First-principles data

perovskite BaCeO3, stress-free, space group Pnma, pseudocubic axes a ≤ b ≤ c, single domain at 0 K and fixed strain by DFT-LDA (remark: not checked against measurements) -> εr along a between E = −1 and +1 MV/cm 26.2, electric-field-induced polarisation in the a direction at 1 MV/cm 2.23 μC/cm2, ESD at 1 MV/cm along a 1.12 J/cm³
BaSnO₃ (perovskite), (111)-oriented film under +2% biaxial strain, space group R3̄m, pseudocubic axes with a ≤ b ≤ c, single domain, 0 K, constant strain by r2SCAN+rVV10 with PBEsol's Born charges and ε∞ (remark: not checked against measurements; functionals give different space groups) -> out-of-plane dielectric constant between fields of ±1 MV/cm 18.8, P(1 MV/cm) − P(0) along the film normal 1.57 μC/cm2, out-of-plane Wst at 1 MV/cm 0.79 J/cm³
MgO in the rock-salt structure with Be occupying 2 of the 16 Mg sites in the cell, one quasi-random cell, (111) film at 0% biaxial strain, space group Cm, pseudocubic axes a ≤ b ≤ c, single domain at 0 K and fixed strain by DFT-LDA (remark: not checked against measurements; r2SCAN+rVV10 misses the rise in permittivity seen in real (Be,Mg)O films) -> out-of-plane dielectric constant between fields of ±1 MV/cm 9.59, P(1 MV/cm) − P(0) along the film normal 0.76 μC/cm2, out-of-plane Wst at 1 MV/cm 0.38 J/cm³
Ca-substituted perovskite BaZrO₃ (2 Ca on Ba sites per 8 formula units), one quasi-random cell, stress-free, space group Pmm2, pseudocubic axes a ≤ b ≤ c, single domain at 0 K and fixed strain by r2SCAN+rVV10 with PBEsol's Born charges and ε∞ (remark: not checked against measurements; the perovskite cell's tilts and polarity may come from its cation order; the cell is polar, so this may be a frozen ferroelectric's response) -> εr along a between E = −1 and +1 MV/cm 53.2, electric-field-induced polarisation in the a direction at 1 MV/cm 4.62 μC/cm2, ESD at 1 MV/cm along a 2.33 J/cm³
rutile TiO₂ with 1 Ti replaced by Ge in a supercell of 8 formula units, film with -2% biaxial strain in the (110) plane, C2/m symmetry, ideal rutile frame with a ≤ b, single-domain state at constant strain and 0 K by GGA-PBEsol (remark: the same calculation in r2SCAN+rVV10 missed its lab check; for one orientation of the dopants; undoped rutile TiO2 comes out much too soft) -> out-of-plane dielectric constant between fields of ±1 MV/cm 67.3, P(1 MV/cm) − P(0) along the film normal 5.87 μC/cm2, out-of-plane Wst at 1 MV/cm 2.97 J/cm³
anatase TiO₂ co-doped with 1 Lu and 1 Ta on Ti sites per 8 formula units, space group P4̄, lowest-energy configuration sampled, fully relaxed at zero pressure, a ≤ b in the parent anatase frame, single domain, strain held fixed, 0 K by DFT-LDA (remark: the same calculation in r2SCAN+rVV10 missed its lab check; functionals disagree on whether it's polar) -> b-axis relative permittivity between −1 and +1 MV/cm 86.9, b-axis polarisation at 1 MV/cm relative to zero field 7.61 μC/cm2, stored energy density U under an electric field of 1 MV/cm along b 2.97 J/cm³
anatase TiO₂ co-doped with 1 Zn and 2 Ta on Ti sites per 8 formula units, single-domain Cm phase, lowest-energy configuration sampled, clamped at its stress-free lattice, 0 K, parent anatase axes ordered a ≤ b by r2SCAN+rVV10 with PBEsol's Born charges and ε∞ (remark: this method missed its lab check) -> εr along a between E = −1 and +1 MV/cm 64.4, electric-field-induced polarisation in the a direction at 1 MV/cm 5.62 μC/cm2, ESD at 1 MV/cm along a 2.61 J/cm³
SrTiO₃ (perovskite, 8 f.u.) with In-for-Ti substitution (×1) and interstitial H (×1), lowest-energy configuration found, zero stress, space group P1, pseudocubic axes a ≤ b ≤ c, single-domain response at 0 K and constant strain by GGA-PBEsol (remark: the same calculation in r2SCAN+rVV10 missed its lab check; the cell is polar, so this may be a frozen ferroelectric's response; omits the quantum motion that keeps real SrTiO3 non-polar) -> b-axis relative permittivity between −1 and +1 MV/cm 109, induced polarization along b at 1 MV/cm (stiffer sense) 8.78 μC/cm2, Wst (1 MV/cm, E ∥ b, stiffer sense) 3.60 J/cm³, field-induced polarization at 1 MV/cm along b in the softer sense 10.35 μC/cm2, dielectric energy density at 1 MV/cm applied in the more easily polarised sense of the b axis 4.17 J/cm³
rutile-structured TiO₂ with 2 scandium substituted for titanium and 1 missing oxygen atom per 8 formula units, lowest-energy configuration found, (101) film epitaxially strained to MoO₂, space group P1, ideal rutile axes, single domain at 0 K and constant strain by DFT-LDA (remark: the same calculation in r2SCAN+rVV10 missed its lab check; undoped rutile TiO2 comes out much too soft) -> out-of-plane dielectric constant between fields of ±1 MV/cm 36.3, out-of-plane induced polarization at 1 MV/cm (stiffer sense) 3.12 μC/cm2, capacitive energy density at 1 MV/cm (E ⊥ film plane, stiffer bias direction) 1.55 J/cm³
perovskite BaTiO3 with 6 Hf for Ti in 8 formula units, one quasi-random cell, stress-free, space group P4mm, pseudocubic axes a ≤ b ≤ c, single domain at 0 K and fixed strain by r2SCAN+rVV10 with PBEsol's Born charges and ε∞ (remark: not checked against measurements; the cell is polar, so this may be a frozen ferroelectric's response) -> b-axis relative permittivity between −1 and +1 MV/cm 59.1, b-axis polarisation at 1 MV/cm relative to zero field 5.15 μC/cm2, stored energy density U under an electric field of 1 MV/cm along b 2.48 J/cm³
anatase modification of TiO₂, (101) epilayer, in-plane biaxial strain +0.5%, space group C2/m, anatase prototype axes, monodomain, strain clamped, T = 0 K by r2SCAN+rVV10 with PBEsol's Born charges and ε∞ (remark: this method missed its lab check) -> out-of-plane dielectric constant between fields of ±1 MV/cm 51.2, P(1 MV/cm) − P(0) along the film normal 4.44 μC/cm2, out-of-plane Wst at 1 MV/cm 2.22 J/cm³
CaZrO₃ (perovskite), (001) film coherently strained by +2% in plane, P21/m, pseudocubic frame with a ≤ b, monodomain at 0 K and fixed strain by GGA-PBEsol (remark: not checked against measurements) -> out-of-plane dielectric constant between fields of ±1 MV/cm 28.7, P(1 MV/cm) − P(0) along the film normal 2.45 μC/cm2, out-of-plane Wst at 1 MV/cm 1.22 J/cm³
rutile-structured TiO₂ with 2 aluminum substituted for titanium and 1 missing oxygen atom per 8 formula units, lowest arrangement found, (101) film strained 50% of the way to the lattice of RuO2, space group P1, the ideal rutile cell's axes, single domain at 0 K and fixed strain by GGA-PBEsol (remark: the same calculation in r2SCAN+rVV10 missed its lab check; undoped rutile TiO2 comes out much too soft) -> out-of-plane dielectric constant between fields of ±1 MV/cm 65.9, out-of-plane induced polarization at 1 MV/cm (stiffer sense) 5.52 μC/cm2, capacitive energy density at 1 MV/cm (E ⊥ film plane, stiffer bias direction) 2.68 J/cm³
GdScO₃ (perovskite), (001) film at +3% biaxial strain, space group Cc, pseudocubic axes a ≤ b, single domain at 0 K and fixed strain by GGA-PBEsol (remark: not checked against measurements) -> out-of-plane dielectric constant between fields of ±1 MV/cm 18.7, out-of-plane induced polarization at 1 MV/cm (stiffer sense) 1.57 μC/cm2, capacitive energy density at 1 MV/cm (E ⊥ film plane, stiffer bias direction) 0.78 J/cm³
anatase TiO2 with 2 Gd for Ti and 1 O vacancy in 16 formula units, lowest arrangement found, stress-free, space group P1, the ideal anatase cell's axes a ≤ b, single domain at 0 K and fixed strain by DFT-LDA (remark: the same calculation in r2SCAN+rVV10 missed its lab check; the anatase cell is probably only metastable; seems to include a switch that may be irreversible; the cell is polar, so this may be a frozen ferroelectric's response) -> b-axis relative permittivity between −1 and +1 MV/cm 65.5, induced polarization along b at 1 MV/cm (stiffer sense) 4.12 μC/cm2, Wst (1 MV/cm, E ∥ b, stiffer sense) 1.93 J/cm³, field-induced polarization at 1 MV/cm along b in the softer sense 7.30 μC/cm2, dielectric energy density at 1 MV/cm applied in the more easily polarised sense of the b axis 2.07 J/cm³
8-formula-unit anatase TiO₂ supercell with 1 Si substituted for Ti, stress-free, space group P-42m, the ideal anatase cell's axes a ≤ b, single domain at 0 K and fixed strain by DFT-LDA (remark: the same calculation in r2SCAN+rVV10 missed its lab check) -> b-axis relative permittivity between −1 and +1 MV/cm 39.3, b-axis polarisation at 1 MV/cm relative to zero field 3.39 μC/cm2, stored energy density U under an electric field of 1 MV/cm along b 1.69 J/cm³
rutile TiO2 with 2 Al for Ti and 1 O vacancy in 16 formula units, lowest arrangement found, (100) film at -1% biaxial strain, space group Cm, the ideal rutile cell's axes, single domain at 0 K and fixed strain by r2SCAN+rVV10 with PBEsol's Born charges and ε∞ (remark: this method missed its lab check; the rutile cell can't hold a distortion that may lower it; undoped rutile TiO2 comes out much too soft) -> out-of-plane dielectric constant between fields of ±1 MV/cm 80.1, out-of-plane induced polarization at 1 MV/cm (stiffer sense) 6.69 μC/cm2, capacitive energy density at 1 MV/cm (E ⊥ film plane, stiffer bias direction) 3.19 J/cm³
Zr-substituted perovskite SrTiO₃ (1 Zr on Ti sites per 4 formula units), coherent epitaxial (001) film on SrVO₃, P4 symmetry, pseudocubic a ≤ b, single-domain state at 0 K and constant strain by r2SCAN+rVV10 with PBEsol's Born charges and ε∞ (remark: this method missed its lab check; for one orientation of the dopants; the cell is polar, so this may be a frozen ferroelectric's response; omits the quantum motion that keeps real SrTiO3 non-polar) -> out-of-plane dielectric constant between fields of ±1 MV/cm 41.3, out-of-plane induced polarization at 1 MV/cm (stiffer sense) 3.40 μC/cm2, capacitive energy density at 1 MV/cm (E ⊥ film plane, stiffer bias direction) 1.67 J/cm³
anatase-phase TiO₂ with 1 Ti replaced by Ta and 1 O replaced by N in a cell of 8 formula units, single-domain Cm phase, lowest-energy configuration sampled, clamped at its stress-free lattice, 0 K, parent anatase axes ordered a ≤ b by DFT-LDA (remark: the same calculation in r2SCAN+rVV10 missed its lab check) -> b-axis relative permittivity between −1 and +1 MV/cm 59.1, induced polarization along b at 1 MV/cm (stiffer sense) 5.14 μC/cm2, Wst (1 MV/cm, E ∥ b, stiffer sense) 2.55 J/cm³, field-induced polarization at 1 MV/cm along b in the softer sense 5.15 μC/cm2, dielectric energy density at 1 MV/cm applied in the more easily polarised sense of the b axis 2.56 J/cm³
rutile TiO₂ with 1 Ti replaced by Hf in a supercell of 8 formula units, monodomain P1̄ phase in a (101) film epitaxially constrained to the IrO₂ lattice, referred to ideal rutile axes, fixed strain, T = 0 K by GGA-PBEsol (remark: the same calculation in r2SCAN+rVV10 missed its lab check; for one orientation of the dopants; undoped rutile TiO2 comes out much too soft) -> out-of-plane dielectric constant between fields of ±1 MV/cm 299, P(1 MV/cm) − P(0) along the film normal 26.37 μC/cm2, out-of-plane Wst at 1 MV/cm 8.79 J/cm³
perovskite SrTiO3 with 2 Hf for Ti in 8 formula units, one quasi-random cell, stress-free, space group Cc, pseudocubic axes a ≤ b ≤ c, single domain at 0 K and fixed strain by r2SCAN+rVV10 with PBEsol's Born charges and ε∞ (remark: this method missed its lab check; functionals give different space groups; seems to include a switch that may be irreversible; the cell is polar, so this may be a frozen ferroelectric's response; omits the quantum motion that keeps real SrTiO3 non-polar) -> b-axis relative permittivity between −1 and +1 MV/cm 150, induced polarization along b at 1 MV/cm (stiffer sense) 9.25 μC/cm2, Wst (1 MV/cm, E ∥ b, stiffer sense) 3.57 J/cm³, field-induced polarization at 1 MV/cm along b in the softer sense 17.16 μC/cm2, dielectric energy density at 1 MV/cm applied in the more easily polarised sense of the b axis 3.79 J/cm³
Ca-substituted perovskite BaTiO₃ (5 Ca on Ba sites per 8 formula units), one quasi-random cell, stress-free, space group Pmm2, pseudocubic axes a ≤ b ≤ c, single domain at 0 K and fixed strain by DFT-LDA (remark: the same calculation in r2SCAN+rVV10 missed its lab check; the perovskite cell's tilts and polarity may come from its cation order; the cell is polar, so this may be a frozen ferroelectric's response) -> εr along a between E = −1 and +1 MV/cm 138, electric-field-induced polarisation in the a direction at 1 MV/cm 12.09 μC/cm2, ESD at 1 MV/cm along a 5.46 J/cm³
rutile TiO₂ with 1 Ti replaced by Hf in a supercell of 8 formula units, (001) film at +2% biaxial strain, space group C2, the ideal rutile cell's axes a ≤ b, single domain at 0 K and fixed strain by r2SCAN+rVV10 with PBEsol's Born charges and ε∞ (remark: this method missed its lab check; functionals disagree on how polar it is; the cell is polar, so this may be a frozen ferroelectric's response; undoped rutile TiO2 comes out much too soft) -> out-of-plane dielectric constant between fields of ±1 MV/cm 181, P(1 MV/cm) − P(0) along the film normal 15.94 μC/cm2, out-of-plane Wst at 1 MV/cm 7.74 J/cm³
(Sr, H) co-doped rutile TiO₂ (1 Ti-site Sr and 2 interstitial H in 8 f.u.), lowest-energy ordering found, stress-free Cm structure, ideal rutile setting with a ≤ b, clamped single-domain response at 0 K by DFT-LDA (remark: the same calculation in r2SCAN+rVV10 missed its lab check; the rutile cell is partly reconstructed; functionals disagree on how polar it is; one mode may be slightly unstable; undoped rutile TiO2 comes out much too soft) -> b-axis relative permittivity between −1 and +1 MV/cm 55.1, induced polarization along b at 1 MV/cm (stiffer sense) 4.73 μC/cm2, Wst (1 MV/cm, E ∥ b, stiffer sense) 2.34 J/cm³, field-induced polarization at 1 MV/cm along b in the softer sense 4.84 μC/cm2, dielectric energy density at 1 MV/cm applied in the more easily polarised sense of the b axis 2.42 J/cm³